First-principles data

At the r2SCAN meta-GGA level, Cd$_2$GeSe$_4$ (I-4) shows a crystallographic density D$_x$ of 5.350 g/cm³, an average nearest-neighbor distance of 2.463 Å, an a of 5.754 Å, a lattice constant c of 11.50 Å and a closest interatomic contact involving cadmium of 2.664 Å.

According to HSE06 hybrid DFT, K2InAsI6 (R3) has a crystallographic density D$_x$ of 3.903 g/cm³, an average nearest-neighbor distance of 3.058 Å, an a of 8.414 Å, a lattice constant c of 21.43 Å and a mean bond length between the As site and its 6 nearest neighbours of 2.878 Å.

According to HSE06+D3, carbon ditelluride (Cmce) has a crystallographic density D$_x$ of 3.963 g/cm³, an average nearest-neighbor distance of 1.898 Å, an a of 7.334 Å, a unit cell dimension b of 6.457 Å, a lattice constant c of 9.457 Å and an avg. 1NN shell distance (Te site) of 1.898 Å.

At the DFT (PBEsol) level, AuBiS$_2$ (R-3m) shows a crystallographic density D$_x$ of 9.367 g/cm³, an average nearest-neighbor distance of 2.718 Å, an a of 4.004 Å, a lattice constant c of 18.00 Å and a mean bond length between the Au site and its 6 nearest neighbours of 2.678 Å.

At the HSE06 hybrid DFT level, BeCdSnO4 (P-421m) shows a crystallographic density D$_x$ of 5.686 g/cm³, an average nearest-neighbor distance of 1.755 Å, an a of 5.024 Å and a lattice constant c of 7.037 Å.

According to DFT (PBEsol), FeInIr$_2$ (Fm-3m) has a crystallographic density D$_x$ of 15.44 g/cm³, an average nearest-neighbor distance of 2.686 Å, an a of 6.204 Å and a mean bond length between the In site and its 8 nearest neighbours of 2.686 Å.

At the r2SCAN meta-GGA level, wolframite-type ScTaO4 (P2/c) shows a crystallographic density D$_x$ of 6.842 g/cm³, an average nearest-neighbor distance of 1.957 Å, an a of 4.816 Å, a unit cell dimension b of 5.703 Å, a lattice constant c of 5.125 Å and a conventional-cell β of 91.43 degrees.

According to DFT (PBEsol), CoFe$_3$Ni$_4$ (I4/mmm) (remark: doubtful) has a crystallographic density D$_x$ of 8.960 g/cm³, an average nearest-neighbor distance of 2.457 Å, an a of 3.475 Å, a lattice constant c of 14.16 Å and a mean bond length between the Ni site and its 12 nearest neighbours of 2.473 Å.

At the r2SCAN meta-GGA level, In$_2$NP (P3m1) (P3m1 configuration, 12% heteroatomic pairs) shows a crystallographic density D$_x$ of 5.623 g/cm³, an average nearest-neighbor distance of 2.306 Å, an a of 3.863 Å and a lattice constant c of 25.10 Å.

According to r2SCAN meta-GGA, La5TlSe4 (I4/m) has a crystallographic density D$_x$ of 6.739 g/cm³, an average nearest-neighbor distance of 3.074 Å, an a of 9.831 Å, a lattice constant c of 6.195 Å and a mean bond length between the Tl site and its 6 nearest neighbours of 3.143 Å.

At the DFT (PBEsol) level, FeNi$_4$Pd$_4$ (I4/mmm) shows a crystallographic density D$_x$ of 10.55 g/cm³, an average nearest-neighbor distance of 2.541 Å, an a of 7.884 Å, a lattice constant c of 3.626 Å and a mean bond length between the Pd site and its 12 nearest neighbours of 2.620 Å.

At the DFT (PBEsol) level, Al$_2$Co$_8$TaW (P3m1) shows a crystallographic density D$_x$ of 10.55 g/cm³, an average nearest-neighbor distance of 2.407 Å, an a of 4.643 Å, a lattice constant c of 7.505 Å and a mean bond length between the Ta site and its 16 nearest neighbours of 2.759 Å.